compound  symmetry  system  theory  remark  result
amorphous InGaZnO$_{4}$ with 6.9×10¹⁴ OH/cm²  -  reaction O-[C3H9Si]* + HfCl4 → O-HfCl3* + [C3H9Si]Cl at a full inhibitor layer of (dimethylamino)trimethylsilane (bound by SiMe3(NMe2) + H* → SiC3H9* + C2H7N; 3.4 per nm²), less one molecule per cell,, surface cell area 1.16 nm²  r2SCAN+rVV10  one patch of a glass that a learned potential made; the slab has a lower form  Bader charge of the reacting O atom at the transition state -1.31 e; Bader charge of the reacting Si atom at the transition state 2.82 e; Bader charge of the reacting Hf atom at the transition state 2.54 e; Bader charge of the reacting Cl atom at the transition state -0.69 e
MoSi2  I4/mmm  Ta on Si's site  DFT (r2SCAN)  not checked against measurements  formation energy relative to that of Ta's most stable site (extreme Mo-rich limit, where a native defect costs no energy) 0.00 eV; formation energy relative to that of Ta's most stable site (extreme Si-rich limit, where a native defect costs no energy) 7.20 eV; formation energy relative to that of Ta's most stable site (chemical potentials midway between their two extremes) 2.78 eV
clean Cu(111)  -  reaction MoCp2H2 → MoH2(C5H5)* + C5H5* (MoCp2H2 = bis(cyclopentadienyl)dihydridomolybdenum), 0.88 nm² supercell, gas pressure 10 Pa  transition-state theory on rev-vdW-DF2//r2SCAN+rVV10  this method missed its lab check on sticking probabilities; a higher saddle may lie on the way; the product can fall back, so it assumes a further step that takes 1 s; the saddle covers only part of the step; with estimated vibrations  log10 of the net rate per site in s⁻¹, ignoring competing reactions (150 °C) -5.5; log10 of the net rate per site in s⁻¹, ignoring competing reactions (250 °C) -6.9; log10 of the net rate per site in s⁻¹, ignoring competing reactions (350 °C) -7.9; log10 of the net rate per site in s⁻¹, ignoring competing reactions (450 °C) -8.6
transfer of one Cl atom from adsorbed Al(Me-amd)Cl$_{2}$ to the Al/Rh-terminated RhAl(110) surface to give adsorbed Al(Me-amd)Cl  -  Me-amd: N,N'-dimethylacetamidinate  r2SCAN+rVV10//rev-vdW-DF2  this method puts whole depositions too far uphill  reaction energy (each species adsorbed separately) -0.11 eV
a-In–Ga–Zn–O with cation ratio In:Ga:Zn = 10:1:1  -  O atom (bonded to 3 In; 2.88 Å from the defect) at an O vacancy holding one H (charge -1; as H on metal; the missing O was bonded to 3 In; nearest metals In at 2.1 Å, In at 2.1 Å, In at 3.1 Å, In at 3.6 Å and Ga at 3.7 Å)  DFT (r2SCAN)  not checked against measurements; a learned potential made the glass; it may ionize in a larger cell; metals trap two of the electrons, and in HSE06 such forms are almost never as stable as charge +1; includes a lasting rearrangement of the glass; without the cell's charged background, about 0.2 eV higher per unit of positive charge; with the core hole its sign may differ  initial-state O 1s binding-energy shift (relative to its element's mean in the defect-free film) -0.02 eV; initial-state O 1s binding-energy shift (relative to the same atom without the defect) -0.27 eV
aqueous [Ag(C3H4N2)(H2O)2]⁺  -  trigonal planar, singlet, ligand bound by 1 ring N, protonated at ring N; ligand, in any protonation state: pyrazole  B3LYP-D4/C-PCM with 12 explicit outer waters  -  mean bond length from Ag to the ligand's ring N 2.162 Å; mean bond length from Ag to water 2.380 Å; number of hydrogen bonds donated to the outer waters 5; number of hydrogen bonds accepted from the outer waters 2
interstitial H near the interface of Si2N2O on Si(001)  -  4.5 Å into the amorphous Si2N2O from interface 2, bonded to 1 N at charge +1, bonded to 2 Si at charge -1  hybrid DFT (HSE06)  one site in one model; one charge is only metastable; its depth differs with its charge; this method missed its lab check; includes rebonding  mass-weighted displacement ΔQ between the charge states (+1/-1) 8.5 amu^½ Å
ZnO (space group P6_3mc) doped with 8.8×10²⁰ cm⁻³ of Ta replacing 2.08% of the Zn atoms  -  regular array of uncharged dopant atoms, r2SCAN-optimized cell of the undoped host, site point group 3m, spin-orbit effects omitted  LAK on r2SCAN geometries  not checked against measurements  Fermi level above the conduction band edge (undoped host with as many electrons in jellium) 1.026 eV
clean W(110)  -  reaction ZnEt2 → ZnEt* + Et* (dissociative adsorption), 1.13 nm² supercell  r2SCAN+rVV10  not checked against measurements  adsorption energy before reaction (negative if bound) -2.23 eV; reaction energy (from the separated reactants to the product) -3.10 eV; reaction energy (from the separated reactants to the product, at the best site found) -3.15 eV
AlHMe2 adsorbed on Si(100)-(2×1), with one Cl on each dimer atom  -  coverage 0.85 per nm², reacted: split into AlCH4Cl (with Cl from the surface, on Cl) and CH3 (on Si), 1 Al-C bond opened  HSE06-D3//r2SCAN+rVV10  not checked against measurements; counts from the monomer, though the vapour can be largely dimers; other products may be lower  reactive adsorption energy from the gas (negative if exothermic) -1.48 eV
isolated neutral O–Ar atom pair  -  lowest potential curve found, separated-atom asymptote set to zero  scalar-relativistic PBE0  not checked against measurements  interaction energy (0.8 Å apart) 73.49 eV; interaction energy (0.9 Å apart) 41.16 eV; interaction energy (1 Å apart) 23.14 eV; interaction energy (1.1 Å apart) 13.12 eV; interaction energy (1.2 Å apart) 7.602 eV; interaction energy (1.3 Å apart) 4.609 eV
BuOH adsorbed on amorphous SiO2 with 2.1 OSiMe3 and 2.1 OH per nm²  -  coverage 0.69 × 10¹⁴ cm⁻², molecular state  r2SCAN+rVV10  distant slab atoms move, so it may depend on the cell's size; one small patch, and a learned potential made the glass; the surface is metastable, as it has a lower form  net Bader charge on the adsorbate 0.02 e; vacuum level shift on adsorption -0.27 eV